Simulation summary

[r2SCAN+rVV10] orthorhombic PtSi(011) with a tetragonal Sr2Nb5O9(001) overlayer: work of separation (WoS) = 1.44 J m⁻², shortest distance across the interface = 1.68 Å, contact potential difference = -3.19 eV
[r2SCAN+rVV10] Pm-3m KMgF3(110) on Pmc21 ScAlN2(010) [wurtzite (10-10)], fit 2: work of separation (WoS) = 1.27 J m⁻², shortest distance across the interface = 2.05 Å, interface dipole Δ = 0.734 eV